{"compound": "Ir2Ni6TiSi3", "space_group": "Pm", "method": "LDA", "remark": "doubtful: it includes the strain energy of another functional's geometry", "enthalpy of formation [eV atom⁻¹]": -0.6}